{"formula": "gas-phase reaction GaBr3(NH3) → GaBr3 + NH3", "xc": "a collision-limit estimate on ωB97M-V//PBE0-D3(BJ)", "remark": "not checked against measurements", "upper-limit estimate of log10(k∞ / s⁻¹) at T = 200 °C": 4.0, "upper-limit estimate of log10(k∞ / s⁻¹) at T = 300 °C": 6.3, "upper-limit estimate of log10(k∞ / s⁻¹) at T = 400 °C": 7.9}
{"formula": "the gas-phase ion-pair formation e⁻ + Ir(NH3) → Ir⁻ + NH3⁺ + e⁻", "xc": "B2GP-PLYP-D3(BJ)//ωB97X-D3(BJ)", "remark": "not checked against measurements; spin-contaminated", "thermochemical threshold at 0 K [eV]": 9.54}
{"formula": "clean W(110) surface", "case": "SiH2I2 adsorbed on a full inhibitor layer of (dimethylamino)trimethylsilane (bound by SiMe3(NMe2) → SiC5H14N* + ½ H2; 2.0 per nm²), less one molecule per cell,, in-plane cell area 1.48 nm², pressure of the gas 10 Pa", "xc": "transition-state theory on optB88-vdW//r²SCAN+rVV10", "remark": "not checked against measurements; with estimated vibrations", "lg θeq for molecular adsorption at 400 °C, with no reactions considered": 0.0}
{"formula": "one W-for-Si substitution 5.3 Å deep in ZrSi₂(021) with Si termination", "case": "axes c < a < b, W relaxes off the site", "xc": "rev-vdW-DF2", "remark": "this method missed its lab check on pure metals", "substitutional energy of W at the Si site (μ_W and μ_Si from the pure solids) [eV]": 3.25}
{"formula": "splitting of an AlO adsorbate into aluminum and oxygen adatoms on the RuAl(100) face terminated by its aluminum layer", "xc": "r²SCAN+rVV10//rev-vdW-DF2", "remark": "the same calculation in rev-vdW-DF2 missed its lab check", "activation barrier relative to the adsorbed reactant [eV]": 1.42}
{"formula": "wurtzite-structure AlN containing 4.17 at.% magnesium and 4.17 at.% tin relative to total cations", "case": "zero pressure, single Al₄₄Mg₂Sn₂N₄₈ SQS realization, uniform (no nucleation or domain walls) switching through the layered hexagonal structure", "xc": "HSE06 on r²SCAN+rVV10 geometries", "remark": "not checked against measurements", "polarisation switching barrier [meV per formula unit]": 225.8}
{"formula": "post-reaction complex in the gas-phase reaction of NH₃ with Si(OCH₃)(OSiH₃)₃ to give Si(OH)(OSiH₃)₃ and CH₃NH₂", "case": "singlet; second reactant: a molecular model of a methoxy group; surface modeled: silica", "xc": "ωB97X-D3(BJ)", "distance between the C and N atoms that become bonded in the reaction [Å]": 1.47, "bond order (Mayer) of the C–N bond formed on going from reactants to products": 1.02}
{"formula": "a free-standing (112) film of 6 cation layers cut from anatase (I41/amd) TiO2", "case": "with 3 HF taken up on each face per 29 Å² cell", "xc": "r²SCAN+rVV10", "remark": "not checked against measurements", "CN_eff (cation layer 1 from the surface, two-face average)": 5.7, "CN_eff (cation layer 2 from the surface, two-face average)": 5.9, "CN_eff (cation layer 3 from the surface, two-face average)": 6.0}
{"formula": "neutral Sr atom interacting with a neutral Zr atom in vacuum", "case": "energies in the center-of-mass system, collision at zero impact parameter, lowest state found", "xc": "scalar-relativistic CCSD(T)", "remark": "not checked against measurements", "minimum interatomic separation R_min in a collision at 3 eV [Å]": 2.085, "minimum interatomic separation R_min in a collision at 10 eV [Å]": 1.780, "minimum interatomic separation R_min in a collision at 30 eV [Å]": 1.491, "minimum interatomic separation R_min in a collision at 100 eV [Å]": 1.182, "minimum interatomic separation R_min in a collision at 300 eV [Å]": 0.911, "minimum interatomic separation R_min in a collision at 1000 eV [Å]": 0.645}
{"formula": "reaction HBr* → Br* + H* on Si-terminated C54-TiSi2(111) precovered with 8.8 Br per nm²", "case": "simulation cell of 1.36 nm² in the surface plane", "xc": "r²SCAN+rVV10//rev-vdW-DF2", "remark": "the same calculation in rev-vdW-DF2 missed its lab check on clean surfaces' barriers; the surface itself rearranges; an adsorbed state may be short-lived; the layer has a lower arrangement that the search missed; the layer rearranges into a higher form than its reference, and a lower one may exist; the search may have missed a lower arrangement of the layer; may include a further rebuilding of the surface; the layer is metastable", "activation barrier relative to the adsorbed reactant [eV]": 1.13}
{"formula": "a-Si₃N₄ with 4.3 NH₂/nm² and 4.3 NH/nm²", "case": "etch step (*N)3Si(NH2) + HF(g) + H2O(g) → (*N)2SiF(NH2) + *NH + H2O(g) (HF breaking the Si-N back bond, with H2O as the proton's relay), at the silicon atom originally bound to nitrogen at 1.72, 1.75, 1.77 and 1.77 Å, with the 1.77 Å bond being cleaved, 1.16 nm² slab model", "xc": "rev-vdW-DF2//r²SCAN+rVV10", "remark": "not checked against measurements; one patch of a glass that a learned potential made; one site of one small amorphous model; the surface is metastable, as it has a lower form", "ΔE_ads of the co-adsorbed reactant pair (negative if favorable) [eV]": -1.32}
{"formula": "gaseous TeH(SH)", "case": "name: hydrido(sulfanyl)tellurium", "xc": "ωB97X-D3(BJ)", "ω_harm (mode 1 of 6, numbered by increasing wavenumber) [1/cm]": 376, "ω_harm (mode 2 of 6, numbered by increasing wavenumber) [1/cm]": 393, "ω_harm (mode 3 of 6, numbered by increasing wavenumber) [1/cm]": 686, "ω_harm (mode 4 of 6, numbered by increasing wavenumber) [1/cm]": 818, "ω_harm (mode 5 of 6, numbered by increasing wavenumber) [1/cm]": 2175, "ω_harm (mode 6 of 6, numbered by increasing wavenumber) [1/cm]": 2748}
{"formula": "gas-phase reaction Ge(triaz)2 → Ge(triaz) + triaz", "case": "triaz: 1,3-diisopropyltriazenido", "xc": "a collision-limit estimate on ωB97M-V//PBE0-D3(BJ)", "remark": "not checked against measurements", "upper-limit estimate of log10(k∞ / s⁻¹) at T = 200 °C": -9.9, "upper-limit estimate of log10(k∞ / s⁻¹) at T = 300 °C": -4.4, "upper-limit estimate of log10(k∞ / s⁻¹) at T = 400 °C": -0.5}
{"formula": "Hf in place of one Al atom 5.5 Å below the Al-terminated γ-TiAl(110) surface", "case": "indices of the four-atom cell", "xc": "BEEF-vdW on rescaled rev-vdW-DF2 geometries", "remark": "the same calculation in rev-vdW-DF2 missed its lab check on pure metals", "substitutional energy of Hf at the Al site (μ_Hf and μ_Al from the pure solids) [eV]": 1.43}
{"formula": "transition state of the gas-phase ligand exchange PtCl2(CO)2 + SiH3N(CH3)2 → Pt(N(CH3)2)Cl(CO)2 + SiH3Cl", "case": "on the S = 0 spin surface", "xc": "ωB97X-D3(BJ)", "absolute frequency of the imaginary mode [1/cm]": 224, "Σq_Hirshfeld (atoms of reactant 1) [e]": 0.09}
{"formula": "amorphous indium-zinc oxide (5:1 In:Zn)", "case": "O atom (neighbours Zn at 1.98 Å (which has 4 O), In at 2.11 Å (4 O), In at 2.19 Å (4 O), In at 2.31 Å (6 O); 2.42 Å from the defect) at an O vacancy (charge +1; the missing O was bonded to 3 In; nearest metals In at 2.0 Å, In at 2.0 Å, In at 2.3 Å, Zn at 3.4 Å and Zn at 3.5 Å)", "xc": "HSE06 on r²SCAN geometries", "remark": "not checked against measurements; a learned potential made the glass; it may ionize in a larger cell; this form is never the stable one in HSE06", "contact hyperfine parameter for O-17 [MHz]": -112, "smallest-magnitude principal value of the ¹⁷O hyperfine tensor [MHz]": -98.0, "intermediate-magnitude principal value of the ¹⁷O hyperfine tensor [MHz]": -99.0, "¹⁷O hyperfine principal value (largest in magnitude) [MHz]": -138}